gas-phase dissociation Si(OMe)3(dmae) → Si(OMe)3 + dmae, dmae: 2-dimethylaminoethoxo | r²SCAN-D4//ωB97X-D3(BJ) (remark: not checked against measurements) | bond strength (BDE, 0 K) 4.78 eV
cleavage of the Mn(CO)3–Br bond in gas-phase MnBr(CO)3 | CCSD(T)//ωB97X-D3(BJ) (remark: not checked against measurements; some of this molecule's thresholds have a large triples correction; spin-contaminated) | bond strength (BDE, 0 K) 3.98 eV
gas-phase dissociation Y(NMe2)3 → Y(NMe2)2 + NMe2 | PBE0-D3(BJ)//ωB97X-D3(BJ) (remark: not checked against measurements) | bond strength (BDE, 0 K) 3.34 eV
gas-phase dissociation LaH(OiPr)2 → LaH(OiPr) + OiPr | PBE0-D3(BJ)//ωB97X-D3(BJ) (remark: not checked against measurements) | bond strength (BDE, 0 K) 4.65 eV
gas-phase dissociation SbCl3(NMe3) → SbCl2(NMe3) + Cl | B2GP-PLYP-D3(BJ)//ωB97X-D3(BJ) (remark: not checked against measurements) | bond strength (BDE, 0 K) 3.47 eV
the gas-phase dissociation YCl3(OMe2) → YCl2(OMe2) + Cl | CCSD(T)//ωB97X-D3(BJ) (remark: not checked against measurements) | bond strength (BDE, 0 K) 5.65 eV
the gas-phase dissociation SbMe2Ph → SbMe2 + Ph | CCSD(T)//ωB97X-D3(BJ) (remark: not checked against measurements) | bond strength (BDE, 0 K) 3.00 eV
the gas-phase dissociation Zr(GeH3)(NMe2)3 → Zr(GeH3)(NMe2)2 + NMe2 | ωB97M-V//ωB97X-D3(BJ) (remark: not checked against measurements) | bond strength (BDE, 0 K) 4.04 eV